Compound  Space group  System  Method  Remark  Result
an extra W atom in organosilicate glass (SiCOH) with one methyl group to three Si  -  charge 0, mean over cells  r2SCAN meta-GGA  the glass is a bond-switching model; an electronic state is unsure; a saddle is unconfirmed  Bader net charge qB of W at the top of the migration barrier 1.29 e; M_tot (migration transition state) 2.7 μB; W nearest-neighbor distance at the top of the migration barrier 1.69 Å; strain energy of the glass at the transition state of migration 9.01 eV
monoclinic HfO2(010) between W(110) electrodes with 5.6 more O per nm²  -  W atom (bonded to 1 O at 2.04 Å and 10 W at 2.71 to 3.18 Å; bonded to the added O; 4.4 Å into the electrode from the electrode's other outer plane) at interstitial O (3.5 Å into the electrode from the electrode's outer plane) in a stack  r2SCAN meta-GGA  one small model of the interface  W Bader charge (ground state) 0.28 e
molybdenum carbide (MoC)  P-6m2, no. 187  migration of the W interstitial  r2SCAN meta-GGA  -  Bader charge on W in the most stable configuration 1.50 e; m_W, lowest-energy state 0 μB; defect-induced volume change upon relaxation, lowest-energy state 19.3 Å³; shortest W–C interatomic distance in the most stable configuration 2.17 Å
hydroxylated monoclinic HfO2(-111), with 2.3 terminal OH and 2.3 bridging OH per nm²  -  W atom (in C10H24N3W; bonded to 3 N, and to 2 O of the surface) of the adsorbed product of the step O-H* + W(NtBu)2(NMe2)2 → O-W(NtBu)2(NMe2)* + HNMe2, coverage 0.76 per nm²  r²SCAN on r²SCAN+rVV10 geometries  the product may have lower forms  W Bader charge (ground state) 2.55 e; Bader charge of W with the core hole (hole charge included) 2.29 e; gain in QTAIM electron population of the adsorbate due to the core hole (exaggerates the charge transfer) 0.38
molybdenum nitride (Mo2N)  I41/amd, no. 141  one extra W atom, occupying a Mo site after displacing its Mo atom  r2SCAN meta-GGA  -  Bader charge on W 0.87 e; W magnetic moment 0 μB; trace of the relaxation volume tensor 21.5 Å³; minimum W-N distance 2.09 Å; minimum W-Mo distance 2.61 Å
clean (0001)-oriented α-Al2O3 surface  -  W atom (in F4W; bonded to 4 F, and to 3 O of the surface) of the adsorbed product of the step WF5* → WF4* + F* (earlier: WF6 dissociates at its bond to F), adsorbate coverage of 0.73 per nm²  r²SCAN on r²SCAN+rVV10 geometries  the product may have lower forms  W Bader charge (ground state) 3.16 e
bare (110)-oriented tungsten surface  -  surface W atom (bonded to H and 10 W; level with the adsorbate-free surface's top heavy atom; one of 2 alike) beside the adsorbed product of the step SiH3(NiPr2) → SiH3* + NiPr2*, adsorbate coverage of 0.88 per nm²  r²SCAN on r²SCAN+rVV10 geometries  the product may have lower forms  W Bader charge (ground state) -0.01 e; Bader charge of W with the core hole (hole charge included) -0.59 e